r²SCAN predicts that orthorhombic potassium calcium trifluoride (Pnma) has a hole eff. mass (b direction) of 16 m0, an effective mass of holes in the c direction of 17 m0 and an effective hole mass parallel to a of 17 m0.
r2SCAN+rVV10 predicts that ReTlNaCl6 (P-31c) has a m* of holes parallel to the (001) plane of 5.2 m0 and an effective mass of holes in the c direction of 2.5 m0.
r²SCAN gives LuFr3F6 (I4/m) a m* of holes parallel to the (001) plane of 22 m0 and an effective mass of holes in the c direction of 17 m0.
r2SCAN+rVV10 gives ThCaP2 (R-3m) a m* of holes parallel to the (001) plane of 0.63 m0 and an effective mass of holes in the c direction of 0.84 m0.